With M05-2X, we obtain for CrVO4-type indium phosphate a calculated smallest direct gap of 8.524 eV.
Calculations on HfZrSnSe6 (P312) (-1% biaxial strain in the (0001) plane) with B1WC yield a calculated smallest direct gap of 1.030 eV.
Calculations on Ce2N2S (P-3m1) with DD-RSH-CAM yield a calculated smallest direct gap of 2.435 eV.
With hybrid DFT (HSE06), we obtain for ordered In$_{0.25}$Al$_{0.75}$P (Pmm2, No. 25) a calculated smallest direct gap of 2.206 eV.
Calculations on Mo$_{3}$SSe$_{4}$Te (Cm, No. 8) (-2.4% biaxial strain in the (100) plane) with DFT (LDA) yield a calculated smallest direct gap of 1.175 eV.
With WC, we obtain for YCsS$_{2}$ (R-3m, No. 166) a calculated smallest direct gap of 2.615 eV.
Calculations on NbLi$_{3}$S$_{4}$ (P-43m, No. 215) with DD-r2SCANH yield a calculated smallest direct gap of 5.617 eV.
With DFT (r2SCAN), we obtain for CdRb$_{4}$P$_{2}$ (R-3m, No. 166) a calculated smallest direct gap of 1.119 eV.
With evGW0@r2SCAN, we obtain for PbCaSr$_{2}$Te$_{4}$ (P2/m, No. 10) (+1.5% uniaxial strain along [001]) a calculated smallest direct gap of 3.139 eV.
Calculations on Cs2TeCl4I2 (I4/mmm) (at 4.5 GPa) with r2SCAN+D3(BJ)-ATM yield a calculated smallest direct gap of 1.889 eV.
With rev-vdW-DF2, we obtain for CuC$_{2}$NH$_{2}$Br (P-1, No. 2) (+2.4% biaxial strain in the (010) plane, other dimensions held) a calculated smallest direct gap of 1.070 eV.
Calculations on AlB$_{3}$N$_{4}$ (P-43m, No. 215) with hybrid DFT (HSE06) yield a calculated smallest direct gap of 4.967 eV.
With DFT (LDA), we obtain for AgBiSTe (R3m) (remark: doubtful: the gap is so narrow that the bands may be crossed or inverted) a calculated smallest direct gap of 0.915 eV.
Calculations on RbPN2 (Fd-3m) with BLYP yield a calculated smallest direct gap of 3.026 eV.
Measurements on InSe (R3m) find a smallest direct gap of 1.35 eV (rhombohedral). Calculations on rhombohedral indium monoselenide with r2SCAN+rVV10 yield a calculated smallest direct gap of 0.789 eV.
Calculations on AlGa$_{5}$N$_{6}$ (Cmmm, No. 65) with DFT (LDA) yield a calculated smallest direct gap of 1.323 eV.
With LDA (VWN), we obtain for GaCl (gallium monochloride) (C2/m, No. 12) (+2.4% shear strain between [100] and [010]) a calculated smallest direct gap of 0.499 eV.
Calculations on GeSi$_{5}$ (P3m1, No. 156) (at 1.5 GPa) with hybrid DFT (HSE06) yield a calculated smallest direct gap of 2.261 eV.
With r2SCAN+D3(BJ)-ATM, we obtain for BiBa$_{2}$K$_{2}$Sb (P-4m2, No. 115) a calculated smallest direct gap of 1.350 eV.
With hybrid DFT (HSE06), we obtain for Hg$_{3}$MgSeTe$_{3}$ (R3m, No. 160) (-0.8% biaxial strain in the (0001) plane) a calculated smallest direct gap of 0.190 eV, an energy relative to the unstrained cell of 1.031 meV/atom and a mean in-plane stress, positive in tension of -0.619 GPa.
Calculations on SnPtSeS$_{2}$ (C2/m, No. 12) (-1.5% biaxial strain in the (010) plane) with DFT (LDA) (remark: doubtful: the step to a band edge, which was taken from another method's bands, may not hold here) yield a calculated smallest direct gap of 0.989 eV.
With DD-r2SCANH, we obtain for K2ZnO2 (potassium zinc oxide) (No. 139) a calculated smallest direct gap of 5.148 eV.
Calculations on Ga2AlP2Sb (Cm) (on the lattice of Ga2AlP2As) with evGW@r2SCAN yield a calculated smallest direct gap of 1.547 eV.
With hybrid DFT (HSE06), we obtain for Al$_{3}$As$_{2}$Sb (P3m1, No. 156) a calculated smallest direct gap of 1.486 eV.